- Hf2CoCuGe2 (R3m, rhombohedral): DFT (PBEsol) a-axis lattice constant 4.118 Å, unit-cell parameter c 20.17 Å, density 10.51 g/cc, mean NN distance 2.477 Å, shortest interatomic contact 2.414 Å
- CsKSe (F-43m, cubic): DFT (PBEsol) a-axis lattice constant 8.005 Å, density 3.249 g/cc, mean NN distance 3.466 Å, shortest interatomic contact 3.466 Å